Calculated properties

1. CaCrS$_{2}$ (P4/nmm, tetragonal): LDA mean density of states in a window of roughly ±0.2 eV centred on E$_{F}$ 0.571 states/eV per atom, spin polarization ratio near the Fermi energy -16.94 %, maximum atom-resolved spin moment 2.346 μB
2. HfMnCoPt (Pmmm, orthorhombic), keeping the VMnCoPt lattice: r²SCAN mean density of states in a window of roughly ±0.2 eV centred on E$_{F}$ 0.417 states/eV per atom, average electron speed at the Fermi level 4.371 10⁵ m/s, spin polarization ratio near the Fermi energy -85.87 %, maximum atom-resolved spin moment 3.301 μB
3. MgRuCuZn (Pmmm), +3.6% biaxial strain in the (001) plane: vdW-DF2 mean density of states in a window of roughly ±0.2 eV centred on E$_{F}$ 0.553 states/eV per atom, average electron speed at the Fermi level 3.459 10⁵ m/s, strain-induced change in total energy 19.68 meV per atom, ⟨σ$_{∥}$⟩ (tension positive) 5.330 GPa
4. Nb3VAu2 (P1): PBEsol mean density of states in a window of roughly ±0.2 eV centred on E$_{F}$ 0.682 states/eV per atom
5. Hf3ZnO (Cmcm): r²SCAN mean density of states in a window of roughly ±0.2 eV centred on E$_{F}$ 0.515 states/eV per atom
6. TaIr$_{2}$ (Cmmm, orthorhombic), -3% [100] uniaxial strain: r²SCAN mean density of states in a window of roughly ±0.2 eV centred on E$_{F}$ 0.449 states/eV per atom, strain-induced change in total energy 14.89 meV per atom, stress along the uniaxial loading direction (positive for tension) -9.926 GPa
7. V$_{6}$PtAl (Pm-3, cubic): r²SCAN+rVV10 mean density of states in a window of roughly ±0.2 eV centred on E$_{F}$ 1.134 states/eV per atom
8. PtPdPb$_{4}$ (P4/mmm, tetragonal): PBEsol mean density of states in a window of roughly ±0.2 eV centred on E$_{F}$ 0.507 states/eV per atom
9. VRe (Pm-3m, cubic): revTPSS mean density of states in a window of roughly ±0.2 eV centred on E$_{F}$ 0.471 states/eV per atom, average electron speed at the Fermi level 5.190 10⁵ m/s, total energy with respect to the Imma structure -32.91 meV per atom
10. Ta$_{6}$V$_{2}$Pd (Immm, orthorhombic), +0.5% [010] uniaxial strain: r²SCAN mean density of states in a window of roughly ±0.2 eV centred on E$_{F}$ 0.840 states/eV per atom, strain-induced change in total energy 0.288 meV per atom, stress along the uniaxial loading direction (positive for tension) 1.021 GPa
11. AgAlSe$_{2}$ (I4/mcm, tetragonal), keeping the NaAlSe$_{2}$ lattice: PBEsol mean density of states in a window of roughly ±0.2 eV centred on E$_{F}$ 0.048 states/eV per atom
12. HfRh$_{4}$In$_{2}$Si (P4/mmm, tetragonal), +2% (001) biaxial strain: r²SCAN-L mean density of states in a window of roughly ±0.2 eV centred on E$_{F}$ 0.608 states/eV per atom
13. SrCuO$_{2}$ (Cmcm, orthorhombic), -3.6% [001] uniaxial strain: PBEsol mean density of states in a window of roughly ±0.2 eV centred on E$_{F}$ 0.175 states/eV per atom, strain-induced change in total energy 12.08 meV per atom, stress along the uniaxial loading direction (positive for tension) -7.575 GPa
14. W$_{3}$Pt (Pm-3n, cubic): r²SCAN-L mean density of states in a window of roughly ±0.2 eV centred on E$_{F}$ 0.932 states/eV per atom
15. CHf₄N₄W (I4mm): PBEsol mean density of states in a window of roughly ±0.2 eV centred on E$_{F}$ 0.324 states/eV per atom
16. MgZr$_{3}$P (Pm-3m, cubic): MS1 mean density of states in a window of roughly ±0.2 eV centred on E$_{F}$ 0.634 states/eV per atom